First-principles data

r²SCAN+U run on NaYPuBr6 [P-31c] finished: magnetization M = 0.67 μB/atom
r2SCAN run on TiTaCu2Si4 [P4mm] finished: density of states at the Fermi level with spin-orbit coupling = 0.17 per eV per atom, E_coh (SOC) = 5.23 eV/atom
r2SCAN run on Ti2Rh9Pd [P4/mmm] (remark: metallic, and in good metals electrons carry most of the heat) finished: Pugh's ductility index (B/G) = 1.93, compressional wave velocity = 6.17 km s⁻¹, transverse elastic wave velocity vt = 3.41 km s⁻¹, mean sound velocity vm = 3.80 km s⁻¹, T_Debye = 470 K, glass limit of κ_lat = 1.2 W/(m K)
r2SCAN run on La2Pd2Ag [P4/mbm] finished: small-sphere absorption in water over the 400–700 nm range = 22 μm²/μm³, small-sphere absorption in water over the 700–1350 nm range = 6.2 μm²/μm³